compound; space group; theory; remark; result
TaNb5Sn2; No. 115; r²SCAN; -; computed E_gap 0.0 eV
ScNbB4; P6/mmm; r²SCAN; -; "shear elastic modulus 244 GPa; Young modulus 549 GPa; Poisson ratio (ν) 0.12; D_calc 5.27 g/cm3; bulk modulus 242 GPa; A^U 0.16"
Y6GeSi2S3; C2/m; r²SCAN; -; K_0 75 GPa
Ag5AuF2; No. 139; r²SCAN; -; "shear elastic modulus 11.8 GPa; Young modulus 34.3 GPa; Poisson ratio (ν) 0.45; D_calc 10.5 g/cm3; bulk modulus 109 GPa; A^U 8.1"
Y3Pd3Zn8; No. 71; r²SCAN; -; "number of 4d electrons per yttrium atom in filled states 2.5; barycentre of the filled part of the Y 4d band referenced to the Fermi energy -2.31 eV; number of 4d electrons per palladium atom in filled states 9.4; barycentre of the filled part of the Pd 4d band referenced to the Fermi energy -3.26 eV; number of 3d electrons per zinc atom in filled states 10; barycentre of the filled part of the Zn 3d band referenced to the Fermi energy -7.46 eV"
HgSnSe; R3m; r2SCAN+rVV10; -; centroid of the occupied Se 4p PDOS (E_VBM = 0) -2.65 eV
ZnP4O11; No. 14; r²SCAN; -; "closest P–O contact distance 1.46 Å; closest Zn–O contact distance 2.03 Å"
TaFe4Pt; No. 216; r²SCAN; -; K_0 215 GPa
CaCu2; No. 12; r²SCAN; -; "number of 3d electrons per copper atom in filled states 9.8; barycentre of the filled part of the Cu 3d band referenced to the Fermi energy -3.02 eV"
Ba2Si; No. 225; r²SCAN; -; "∂E_g/∂p -36.3 meV/GPa; computed bandgap volume deformation potential α_V 0.82 eV; computed a_V (lowest direct gap) 0.82 eV; bulk modulus 22.5 GPa"
KH2At; No. 11; r2SCAN+rVV10; -; "hole mass along the a-axis 0.67 m_0; m_h* (∥ b) 3.2 m_0"
LaNi4B; No. 191; r²SCAN; -; formation energy per atom -0.4 eV/atom
La3O4At; P4/mmm; r²SCAN; -; effective hole mass parallel to the ab plane 1.9 m_0
Mg4Ir7Sb6; No. 229; r²SCAN; -; "real part ε_1 of the complex permittivity for 633 nm light 14; ε_2 at 633 nm 21"
LiNO3; No. 167; r²SCAN; -; "m_e* in the ab plane 3.2 m_0; m_e* along c 12 m_0"
D03 FeCo3; -; r²SCAN; metallic, and in good metals electrons carry most of the heat; "Wiedemann–Franz estimate of the electron thermal conductivity in PBEsol at room temperature 200 W/m-K; K/μ 1.98; longitudinal speed of sound 6.28 km/s; transverse speed of sound 3.45 km/s; average elastic wave velocity v_m 3.85 km/s; Debye temperature (Θ_D) 512 K; minimum lattice thermal conductivity κ_min 1.5 W/m-K"